DFT results

clean (0001) facet of Ru, reaction HfCp(NMe2)3 → C11H22HfN3* + H* (by C-H scission; HfCp(NMe2)3 = (cyclopentadienyl)tris(dimethylamido)hafnium) at a full inhibitor layer of hexanethiol (bound by HexSH → C6H13S* + ½ H2; 5.7 per nm²), 1.57 nm² cell, gas at 10 Pa; transition-state theory on rev-vdW-DF2//r2SCAN+rVV10 (remark: not checked against measurements; from a constrained structure, not a true saddle; the inhibitors move aside, over an unknown barrier; with estimated vibrations); Arrhenius activation energy of the reaction from the adsorbed state (250 °C): 7.95 eV; log10 of the rate constant of the reaction from the adsorbed state in s⁻¹ (250 °C): -68.2; log10 of the reaction probability per collision (250 °C): -84.5
a-SiO2 slab with 4.1 surface OH per nm², reaction O-H* + Hf(NMe2)4 → O-Hf(NMe2)3* + HNMe2 (Hf(NMe2)4 = tetrakis(dimethylamido)hafnium) at a full inhibitor layer of 2,2,6,6-tetramethyl-3,5-heptanedione (enol) (bound by Hthd + OH* → C11H19O2* + H2O; 1.4 per nm²), less one molecule per cell,, 1.45 nm² cell, gas at 10 Pa; transition-state theory on ωB97M-V//r2SCAN+rVV10 (remark: not checked against measurements; from a constrained structure, not a true saddle; one patch of a glass that a learned potential made; the slab has a lower form; with estimated vibrations); Arrhenius activation energy of the reaction from the adsorbed state (250 °C): 0.24 eV; log10 of the rate constant of the reaction from the adsorbed state in s⁻¹ (250 °C): 10.8; log10 of the reaction probability per collision (250 °C): -0.3
hydroxylated m-ZrO2(-111) surface (4.5 bridging OH/nm²), reaction O-H* + MoO2Cl2 → O-MoO2Cl* + HCl at a full inhibitor layer of ethanol (bound by EtOH + OH* → C2H5O* + H2O; 4.5 per nm²), less one molecule per cell,, 1.33 nm² cell, gas at 10 Pa; transition-state theory on ωB97M-V//r2SCAN+rVV10 (remark: not checked against measurements; a higher saddle may lie on the way; an unconfirmed saddle; with estimated vibrations); Arrhenius activation energy of the reaction from the adsorbed state (400 °C): 0.42 eV; log10 of the rate constant of the reaction from the adsorbed state in s⁻¹ (400 °C): 10.1; log10 of the reaction probability per collision (400 °C): 0.0
amorphous Si3N4, surface groups: 4.3 NH2/nm² + 4.3 NH/nm², reaction [C3H6Cl2Si]H* + RuO4 → [C3H6Cl2Si]ORuO2(OH)* at a full inhibitor layer of trichloro(propyl)silane (bound by Si(nPr)Cl3 + H* → SiC3H7Cl2* + HCl; 2.6 per nm²), less one molecule per cell,, 1.16 nm² cell, gas at 10 Pa; transition-state theory on optB88-vdW//r2SCAN+rVV10 (remark: not checked against measurements; from a constrained structure, not a true saddle; its edge-sharing tetrahedra may be unusually reactive; one patch of a glass that a learned potential made; the slab has a lower form; with estimated vibrations); Arrhenius activation energy of the reaction from the adsorbed state (250 °C): 0.98 eV; log10 of the rate constant of the reaction from the adsorbed state in s⁻¹ (250 °C): 1.9; log10 of the reverse rate constant in s⁻¹ (250 °C): 0.8; log10 of the forward rate per site in s⁻¹, ignoring the reverse reaction (250 °C): -4.4
clean TiN(100) surface, reaction RuO4 → RuO3* + O* at a full inhibitor layer of CF3COOH (bound by CF3COOH → C2O2F3* + ½ H2; 5.6 per nm²), 1.78 nm² cell, gas at 10 Pa; transition-state theory on optB88-vdW//r2SCAN+rVV10 (remark: not checked against measurements; from a constrained structure, not a true saddle; its electronic state is in doubt; other bonds change too; the inhibitors move aside, over an unknown barrier; the top may be a constrained point on the way into the layer; with estimated vibrations); Arrhenius activation energy of the reaction from the adsorbed state (250 °C): 2.15 eV; log10 of the rate constant of the reaction from the adsorbed state in s⁻¹ (250 °C): -9.0; log10 of the forward rate per site in s⁻¹, ignoring the reverse reaction (250 °C): -18.3
a-Al2O3 slab with 7.2 surface OH per nm², reaction [C2H3O2]* + Mo(CO)6 → [C2H3O2]Mo(CO)5* + CO at a full inhibitor layer of acetic acid (bound by AcOH + OH* → C2H3O2* + H2O; 5.4 per nm²), 1.11 nm² cell, gas at 10 Pa; transition-state theory on optB88-vdW//r2SCAN+rVV10 (remark: not checked against measurements; one patch of a glass that a learned potential made; the reference layer relaxed to a lower form; the slab has a lower form; with estimated vibrations); Arrhenius activation energy of the reaction from the adsorbed state (250 °C): 1.25 eV; log10 of the rate constant of the reaction from the adsorbed state in s⁻¹ (250 °C): 1.0; log10 of the reverse rate constant in s⁻¹ (250 °C): 7.2; log10 of the reaction probability per collision (250 °C): -9.8
a-HfO2 slab with 6.7 surface OH per nm², reaction O-[C6H15Si]* + HfCp(NMe2)3 → O-Hf(C5H5)(NMe2)2* + [C6H15Si]NMe2 (HfCp(NMe2)3 = (cyclopentadienyl)tris(dimethylamido)hafnium) at a full inhibitor layer of butyl(dimethylamino)dimethylsilane (bound by SiMe2(nBu)(NMe2) + H* → SiC6H15* + C2H7N; 2.5 per nm²), 1.19 nm² cell, gas at 10 Pa; transition-state theory on r2SCAN+rVV10 (remark: not checked against measurements; from a constrained structure, not a true saddle; one patch of a glass that a learned potential made; with estimated vibrations); Arrhenius activation energy of the reaction from the adsorbed state (250 °C): 4.35 eV; log10 of the prefactor of the reaction from the adsorbed state in s⁻¹ (250 °C): 8.1; log10 of the rate constant of the reaction from the adsorbed state in s⁻¹ (250 °C): -33.9; log10 of the reaction probability per collision (250 °C): -46.8
bare Cu(111), reaction [C4H9O3P]H* + Hf(NMe2)4 → [C4H9O3P]Hf(NMe2)3* + HNMe2 (Hf(NMe2)4 = tetrakis(dimethylamido)hafnium) at a full inhibitor layer of butylphosphonic acid (bound by BuPO3H2 → PC4H10O3* + ½ H2; 5.4 per nm²), 1.48 nm² cell, gas at 10 Pa; transition-state theory on rev-vdW-DF2//r2SCAN+rVV10 (remark: not checked against measurements; from a constrained structure, not a true saddle; with estimated vibrations); Arrhenius activation energy of the reaction from the adsorbed state (250 °C): 2.89 eV; log10 of the rate constant of the reaction from the adsorbed state in s⁻¹ (250 °C): -18.0; log10 of the reaction probability per collision (250 °C): -33.5
clean (110) facet of W, reaction Ru(EtCp)2 → C14H17Ru* + H* (by C-H scission; Ru(EtCp)2 = bis(ethylcyclopentadienyl)ruthenium) at a full inhibitor layer of acetic acid (bound by AcOH → C2H3O2* + ½ H2; 7.4 per nm²), less one molecule per cell,, 1.48 nm² cell, gas at 10 Pa; transition-state theory on optB88-vdW//r2SCAN+rVV10 (remark: not checked against measurements; with estimated vibrations); Arrhenius activation energy of the reaction from the adsorbed state (250 °C): 1.56 eV; log10 of the rate constant of the reaction from the adsorbed state in s⁻¹ (250 °C): -2.4; log10 of the reverse rate constant in s⁻¹ (250 °C): 10.0; log10 of the reaction probability per collision (250 °C): -16.5
clean (110) facet of Mo, reaction [O]* + MoCl5 → Cl* + [O]MoCl4 at a full inhibitor layer of CF3COOH (bound by CF3COOH → C2OF3* + O* + ½ H2; 3.9 per nm²), 1.54 nm² cell, gas at 10 Pa; transition-state theory on rev-vdW-DF2//r2SCAN+rVV10 (remark: not checked against measurements; with estimated vibrations); Arrhenius activation energy of the reaction from the adsorbed state (400 °C): 0.62 eV; log10 of the rate constant of the reaction from the adsorbed state in s⁻¹ (400 °C): 7.3; log10 of the reverse rate constant in s⁻¹ (400 °C): 11.8; log10 of the reaction probability per collision (400 °C): -6.4